First-principles data

Task: estimate the r2SCAN result for MoO₅Th₂ (I4/m, no. 87).
Answer: average volume per atom 14.4 Å^3/atom

Task: estimate the r2SCAN result for AgAu₂Ga₆Li₃O₁₂ (P3̄1m, no. 162).
Answer: modulus of elasticity in shear 66 GPa and elastic modulus (E) 172 GPa

Task: estimate the r2SCAN result for ordered Cs₂Ge₀.₅Si₀.₅As₂ (I222, no. 23).
Answer: calculated E_gap 1.16 eV

Task: estimate the r2SCAN result for Ti2GeSi3 (Pmmn).
Answer: net magnetic moment μ 0.00 Bohr magnetons per atom